First-principles data

diaspore (AlO2H) by r2SCAN -> total magnetic moment per atom 0.00 μB/atom
ReIn6O12 in R-3 by r2SCAN -> density 7.57 g/cc, formation energy with respect to competing phases 43 meV atom⁻¹, cohesive energy Ec 4.74 eV per atom
AlPd6 in R-3m, (10-17) surface plane by r2SCAN+rVV10 -> vacuum work function 5.03 eV
B19 RhMo in Pmma by r2SCAN -> calculated bandgap energy 0.00 eV; vs experimental value: RhMo (phase not stated): band gap 0 eV (a metal, no gap)
CdHg2Te3 in Imm2 by r2SCAN+rVV10 -> modulus of rigidity (G) 13 GPa, Young's modulus (Y) 36 GPa
CuRh2Mg3 in P-3m1 by r2SCAN+rVV10 -> formation enthalpy -0.37 eV per atom
Sn4La3 in Cmcm, (010) surface plane by r2SCAN (remark: on (010), nearest to La and Sn) -> r2SCAN H2O* dissociation barrier 0.42 eV, dissociative chemisorption energy of H2O with fragments on neighbouring sites at the r²SCAN level -1.29 eV, ETS(H2O dissociation, r²SCAN) -0.473 eV
PtTaTe5 in Cmcm by r2SCAN+rVV10 -> barrier height for layer gliding 2.97 meV/Å^2, sliding barrier ΔE_slide (larger value if there are two inequivalent gaps) 2.97 meV/Å^2
Pd2AgAl in P4/mmm, (001) surface by r2SCAN -> energy of oxygen adsorption with the regularized-restored SCAN (r²SCAN) functional 1.47 eV, adsorption energy of OH calculated with the r²SCAN functional 0.27 eV, r²SCAN adsorption energy difference ΔE_O − ΔE_OH 1.20 eV
VBa2Se4 in P2_1/m by r2SCAN -> density 4.89 g/cc, formation energy with respect to competing phases -8 meV atom⁻¹, cohesive energy Ec 4.44 eV per atom
CsCl-type TmAu in Pm-3m by r2SCAN -> bulk modulus K 104 GPa
ErSm3O6 in R-3 by r2SCAN -> formation enthalpy -3.79 eV per atom
Rb7O3 in P2/m, (001) surface plane by r2SCAN+rVV10 -> vacuum work function 1.85 eV
Cu3K3As2 in R-3m by r2SCAN+rVV10 -> modulus of rigidity (G) 14 GPa, Young's modulus (Y) 37 GPa
GaBiO3 in R3c by r2SCAN -> total magnetic moment per atom 0.00 μB/atom
Gd2NCl3 in P-1 by HSE06 -> calculated bandgap energy 4.42 eV